Calculated properties

formula & symmetry & case & method & calculated E$_{g}$^dir [eV] \\
\hline
W$_{2}$MoO$_{9}$ & Cmmm, No. 65 & +1.5% uniaxial strain along [001] & BLYP & 1.000 \\